With r²SCAN, we obtain for Ga$_{4}$Sb$_{3}$As (I-42m, tetragonal) a r2SCAN electron-phonon coupling constant λ at a doping of 0.05 holes per atom of 0.23, a logarithmic average phonon frequency ω$_{log}$ at 0.05 holes per atom in r2SCAN of 14.5 meV, an anisotropic T$_{c}$ at a doping of 0.05 holes per atom (r2SCAN) of 0.0 K and a r2SCAN superconducting transition temperature at a doping of 0.05 holes per atom of 0.0 K.

With r²SCAN, we obtain for Bi$_{2}$GeTe$_{4}$ (R-3m, rhombohedral) a r2SCAN electron-phonon coupling constant λ at a doping of 0.05 holes per atom of 0.46, a logarithmic average phonon frequency ω$_{log}$ at 0.05 holes per atom in r2SCAN of 7.1 meV, an anisotropic T$_{c}$ at a doping of 0.05 holes per atom (r2SCAN) of 0.7 K and a r2SCAN superconducting transition temperature at a doping of 0.05 holes per atom of 0.6 K.

Calculations on InAl$_{2}$Sb$_{3}$ (Cc, monoclinic) with r²SCAN yield a r2SCAN electron-phonon coupling constant λ at a doping of 0.05 holes per atom of 0.25, a logarithmic average phonon frequency ω$_{log}$ at 0.05 holes per atom in r2SCAN of 13.5 meV, an anisotropic T$_{c}$ at a doping of 0.05 holes per atom (r2SCAN) of 0.0 K and a r2SCAN superconducting transition temperature at a doping of 0.05 holes per atom of 0.0 K.